DFT results

| formula | symmetry | system | theory | average Mössbauer isomer shift (IS) referenced to InSb [mm/s] |
|---|---|---|---|---|
| Zr3Ni2Pd2Sb4 (zirconium nickel palladium antimonide) | No. 6 | recoil-free γ-ray resonance absorption by antimony-121 | r²SCAN | 1.86 |
| Ba2GaSb2 (barium gallium antimonide) | No. 12 | recoil-free γ-ray resonance absorption by antimony-121 | r2SCAN+rVV10 | 0.40 |
| ZrTi2Pt4Sb4 (zirconium titanium platinum antimonide) | No. 121 | recoil-free γ-ray resonance absorption by antimony-121 | r²SCAN | 1.80 |
| LaY4Sb5 (lanthanum yttrium antimonide) | No. 71 | recoil-free γ-ray resonance absorption by antimony-121 | r2SCAN+rVV10 | 1.37 |
| Au8InSb4 | P-1 | 121Sb Mössbauer spectrum | r²SCAN | -2.00 |
| SrIr2Sb2 (strontium iridium antimonide) | No. 11 | recoil-free γ-ray resonance absorption by antimony-121 | r²SCAN | 1.91 |
| Ti3Pd4Sb4 (titanium palladium antimonide) | No. 121 | recoil-free γ-ray resonance absorption by antimony-121 | r²SCAN | 1.69 |
| MnFe3Sb2(PO4)6 | No. 1 | recoil-free γ-ray resonance absorption by antimony-121 | r²SCAN | -7.80 |
| Ti8Nb2CrSb5 | I422 | 121Sb Mössbauer spectrum | r²SCAN | 2.32 |
| FeAlSb6 (iron aluminum antimonide) | No. 12 | recoil-free γ-ray resonance absorption by antimony-121 | r2SCAN+rVV10 | -0.99 |